DFT results

Mg$_2$Pd$_3$Al$_2$ (R$\bar{3}$m, No. 166); r²SCAN; colour parameter L*: 86; color coordinate a*: 2; CIE 1976 b* coordinate: 10; C* value in CIELAB color space: 10